Crystal  Symmetry  System  Functional  Remark  Mean electron mass [electron masses]
Ti₂Pt₂S₆TeSe  No. 1  -  r²SCAN+D3(BJ)-ATM  doubtful  0.44
K₃RbAuBr₂Cl  No. 6  -  DFT-PBEsol  -  0.69
GaAlSeS  No. 156  2D form, 1L  HSE06+D3  -  0.52
CsRbIn2O2  Cm  -  r²SCAN+D3(BJ)-ATM  -  0.45
Ga₂Si₂O₇  No. 14  -  DFT-r2SCAN  -  0.40
CaMgSbI  R-3m  sheet, 2 layers  DFT (LDA)  -  0.27
Ca₃SiS  No. 74  -  mBJ  -  0.81
SrCaAg₂O₄  No. 2  -  DFT (LDA)  -  0.33
Sb₂S₂Te  No. 160  2D form, 1L  r²SCAN+D3(BJ)  -  0.20
LaAlTaNbO₈  No. 3  -  DFT-HSE06  doubtful: two programs disagree under PBEsol  5.44
ScOCl (scandium oxychloride)  No. 59  2D form, 1L  r²SCAN+D3(BJ)  -  1.26
BaSr₂Te₂S  No. 15  -  DFT-PBEsol  doubtful  0.39